SrCoN3 (C2/m) by r2SCAN shifted to the HSE06 gap => RI (long-wavelength limit) 2.50, ion-clamped dielectric constant 6.27, refractive index at a wavelength of 589 nm 3.11, long-wavelength birefringence 1.383, birefringence at a wavelength of 589 nm 1.827, photon energy hν at the 1 per micron onset of direct absorption 2.04 eV
BaMoO4 (C2/m) by r2SCAN shifted to the HSE06 gap => RI (long-wavelength limit) 1.85, ion-clamped dielectric constant 3.42, refractive index at a wavelength of 589 nm 1.89, long-wavelength birefringence 0.062, birefringence at a wavelength of 589 nm 0.067, Abbe's number 35